Q: What does PBEsol on r²SCAN geometries give for chlorine replacing tellurium at the intrinsic stacking fault on the (111) plane in ZnTe [F$\bar{4}$3m, #216] (charge +1) (remark: not checked against measurements)?
A: The dopant segregation energy at the site closest to the fault plane, taken from the side of the polar fault with the lower dopant energy, negative values meaning segregation is favored is -0.008 eV.

Task: estimate the RPBE on r²SCAN geometries result for Sc on Ru's site at the top of the slip by [001] on (110) in RuAl [Pm-3m] (remark: not checked against measurements; the reference site may not be converged; the straight path's top, though a path that relaxes sideways is lower).
Answer: ΔE$_{seg}$ (site adjacent to the fault plane, nearest position, negative = segregation favored) -0.609 eV

Task: estimate the RPBE on r²SCAN geometries result for tantalum replacing platinum at the intrinsic stacking fault on the (111) plane in Pt [Fm$\bar{3}$m, #225] (remark: not checked against measurements).
Answer: ΔE$_{seg}$ (site adjacent to the fault plane, nearest position, negative = segregation favored) -0.074 eV and E$_{seg}$ at the most stable site near the fault, negative for binding -0.073 eV

Task: estimate the PBEsol on r²SCAN geometries result for germanium on the tungsten sublattice at the γ$_{us}$ configuration for (112) slip by 1/2[11$\bar{1}$] in W [Im$\bar{3}$m, #229] (remark: not checked against measurements).
Answer: ΔE$_{seg}$ (site adjacent to the fault plane, nearest position, negative = segregation favored) -1.219 eV

Q: What does rev-vdW-DF2 give for a single Br-for-Si substitution 3.0 Å under the mixed Co–Si termination of CoSi(100) (remark: this method missed its lab check on pure metals)?
A: The segregation energy relative to the equivalent site 4.4 Å below the surface (negative if this site is favored) is -0.38 eV.

Task: estimate the PBEsol on rescaled r²SCAN geometries (VASP) result for In_Si at the (4,1) SF on (0001) in SiC [P6$_3$mc, #186] (4H polytype, Zhdanov numbers counted towards the Si face, charge -1) (remark: not checked against measurements; uncertain by about 0.005 eV from the potential step across the fault).
Answer: segregation energy (on the site nearest the fault plane, negative if bound, from the bulk's hexagonal site, from the side of the polar fault on which the guest's energy is lower) 0.025 eV and segregation energy (on the lowest site near the fault, negative if bound, from the bulk's hexagonal site, from the side of the polar fault on which the guest's energy is lower) -0.067 eV

Task: estimate the PBEsol on r²SCAN geometries result for interstitial hydrogen atom at an I₂-type stacking fault on (0001) in InN [P6$_3$mc, #186] (charge +1) (remark: not checked against measurements).
Answer: minimum segregation energy over sites in the planar fault, for the side of the polar fault on which the defect has the lower energy, negative if bound to the fault 0.004 eV and dopant segregation energy at the most favorable site near the fault, taken from the side of the polar fault with the lower dopant energy, negative values meaning segregation is favored -0.014 eV

Task: estimate the r²SCAN result for gold on the tantalum sublattice at the γ$_{us}$ configuration for (110) slip by 1/2[1$\bar{1}$1] in Ta [Im$\bar{3}$m, #229] (remark: not checked against measurements).
Answer: ΔE$_{seg}$ (site adjacent to the fault plane, nearest position, negative = segregation favored) 0.108 eV, E$_{seg}$ at the most stable site near the fault, negative for binding 0.052 eV and change in fault energy per 1% of sites, estimated for a dilute random solid solution 13.3 mJ/m²

Task: estimate the RPBE on rescaled r²SCAN geometries (VASP) result for tantalum replacing ruthenium at the intrinsic stacking fault on the (111) plane in Ru [Fm$\bar{3}$m, #225] (remark: not checked against measurements).
Answer: ΔE$_{seg}$ (site adjacent to the fault plane, nearest position, negative = segregation favored) 0.205 eV and E$_{seg}$ at the most stable site near the fault, negative for binding -0.044 eV

Q: What does RPBE on rescaled rev-vdW-DF2 geometries give for a single P-for-Ta substitution 3.3 Å under the terminating Si plane of TaSi$_2$(10$\bar{1}$2) (P relaxes off the site) (remark: the same calculation in rev-vdW-DF2 missed its lab check on pure metals; metastable, as a structure with a displaced host atom lies lower; reference state: metastable, as a structure with a displaced host atom lies lower)?
A: The segregation energy relative to the equivalent site 4.2 Å below the surface (negative if this site is favored) is -0.48 eV.

Q: What does PBEsol on r²SCAN geometries give for V substituting for Al at the (110) antiphase boundary in RhAl [Pm$\bar{3}$m, #221] (with a shift of 1/2[1-11], after sliding sideways from the ideal structure) (remark: not checked against measurements; the guest's magnetic state differs between sites)?
A: The ΔE$_{seg}$ (site adjacent to the fault plane, nearest position, negative = segregation favored) is -0.616 eV.

Task: estimate the r²SCAN result for Pb on Cu's site at the top of the slip by 1/2[1-10] on (110) in Cu [Fm-3m] (remark: not checked against measurements).
Answer: ΔE$_{seg}$ (site adjacent to the fault plane, nearest position, negative = segregation favored) -0.349 eV

Q: What does r²SCAN give for interstitial hydrogen atom at an I₂-type stacking fault on (0001) in AlN [P6$_3$mc, #186] (charge +1) (remark: not checked against measurements)?
A: The minimum segregation energy over sites in the planar fault, for the side of the polar fault on which the defect has the lower energy, negative if bound to the fault is -0.002 eV and the dopant segregation energy at the most favorable site near the fault, taken from the side of the polar fault with the lower dopant energy, negative values meaning segregation is favored is -0.029 eV.

Q: What does r²SCAN give for Al on In's site at the antiphase boundary on (110) in InP [F-43m] (after sliding sideways from the ideal structure, charge 0) (remark: not checked against measurements; the reference site may not be converged)?
A: The ΔE$_{seg}$ (site adjacent to the fault plane, nearest position, negative = segregation favored) is 0.268 eV and the E$_{seg}$ at the most stable site near the fault, negative for binding is 0.082 eV.

Q: What does PBEsol on r²SCAN geometries give for Mo-site Nb at a (110) planar stacking fault (SF) in MoSi$_2$ [I4/mmm, #139] (with a shift of 1/4[1-11]) (remark: not checked against measurements)?
A: The ΔE$_{seg}$ (site adjacent to the fault plane, nearest position, negative = segregation favored) is -0.006 eV and the E$_{seg}$ at the most stable site near the fault, negative for binding is -0.088 eV.

Q: What does PBEsol on rescaled r²SCAN geometries (VASP) give for Ge solute atom at an Si lattice site, coherent TB on (111), in Si [Fd$\bar{3}$m, #227] (charge 0) (remark: not checked against measurements)?
A: The ΔE$_{seg}$ (site adjacent to the fault plane, nearest position, negative = segregation favored) is -0.013 eV.